## zircon-type HfSiO₄, substitutional Ga impurity at the Hf site
r²SCAN with HSE06 band edges results
remark: a charge may not be stable; the host's gap may be too narrow; this method missed its lab check
(2-/3-) triple acceptor level above the valence band: 6.28 eV
(2-/3-) triple acceptor level below the conduction band: 0.96 eV

## one Kr atom on free-standing graphene with a six-atom hole (one ring), at its physisorption site
rev-vdW-DF2 on r²SCAN+rVV10 geometries results
size of the largest atomic moment that opposes the main one (in its PAW sphere): 0.52 μB
size of the largest atomic moment (in its PAW sphere): 0.52 μB

## reaction 2 MoOF4(g) + 3 HCHO(g) → Mo(s) + MoO2F2(g) + 3 CO(g) + 6 HF(g)
CCSD(T) with measured sublimation enthalpies results
reaction enthalpy at 298 K: -0.21 eV

## gas-phase dissociation AlH3(py) → AlH3 + pyridine, py: pyridine
B2GP-PLYP-D3(BJ)//ωB97X-D3(BJ) results
remark: not checked against measurements
D_0: 1.27 eV

## amorphous Ga-Zn-O with Ga:Zn = 1:1, Zn atom (neighbours O at 1.86, 1.92 and 1.97 Å; nearest metal Zn at 2.84 Å; 1.97 Å from the defect) at an O vacancy (charge +1; the missing O was bonded to 1 Ga and 3 Zn; nearest metals Zn at 1.9 Å, Zn at 2.0 Å, Zn at 2.1 Å, Ga at 2.1 Å and Ga at 3.2 Å)
HSE06 on r²SCAN geometries results
remark: not checked against measurements; a learned potential made the glass; the isotropic part lacks core polarization; this form is never the stable one in HSE06
⁶⁷Zn isotropic hf coupling: 45.5 MHz
smallest-magnitude ⁶⁷Zn A-tensor principal component: 39.8 MHz
intermediate-magnitude principal value of the ⁶⁷Zn hyperfine tensor: 42.6 MHz
largest-magnitude principal value of the ⁶⁷Zn hyperfine tensor: 54.0 MHz

## β-Si3N4 [P63/m], Ge on Si's site next to a vacancy of Si, in its lowest form at each charge
DFT-HSE06 results
remark: the supercell may bias an open shell's anisotropy; not checked against measurements
CTL (-1/-2) referenced to the valence band edge, cell volume changed hydrostatically by -1.5%: 1.641 eV
CTL (-1/-2) referenced to the valence band edge, cell volume changed hydrostatically by +1.5%: 1.636 eV
CTL (-1/-2) referenced to the valence band edge, +2% in-plane biaxial strain on (001): 1.701 eV
CTL (-1/-2) from the valence band edge at -1% strain, [100] uniaxial loading, most favourable orientation: 1.646 eV
CTL (-1/-2) from the valence band edge at +1% strain, [100] uniaxial loading, most favourable orientation: 1.655 eV

## AlMe2Cl adsorbed on GaN(0001), with NH2 on three in four of the top Ga atoms and NH3 on the rest, non-dissociative adsorption, θ = 0.95 nm⁻²
RPBE-D3//r²SCAN+rVV10 results
remark: not checked against measurements; the slab has an unscreened polarization field
adsorption energy referenced to ½ [Me2AlCl]2: -0.66 eV

## h-BN monolayer, free-standing, with a 21.8° tilt grain boundary of 5- and 7-membered rings with like-atom B-B bonds, and one Na atom
r²SCAN+rVV10 results
remark: not checked against measurements
activation energy for passing through the sheet from above, starting from the landing site: 5.88 eV
through-layer migration barrier for an atom landing on the lower face, relative to its landing site: 5.68 eV